Formula; Symmetry; Case; Functional; Remark; Result
amorphous Ga2O3; -; "Ga atom (neighbours O at 1.90, 1.93, 1.99, 2.04, 2.07 and 2.20 Å; nearest metal Ga at 2.80 Å), defect-free, quenched sample 4"; r2SCAN ΔSCF; "not checked against measurements; a learned potential made the glass"; EB(Ga 2p) − ⟨EB(Ga 2p, defect-free film)⟩ -0.10 eV
ordered GeSe₀.₇₅S₀.₂₅; P1̄, No. 2; Cu_Ge, ordered alloy, 2i site coordinated by 1 S and 2 Se, mean distance 2.53 Å; r2SCAN+rVV10; -; "Bader charge of the Cu atom in charge state 0 0.48 e; Bader charge of the Cu atom in charge state -1 0.41 e; Bader charge of the Cu atom in charge state -3 0.23 e"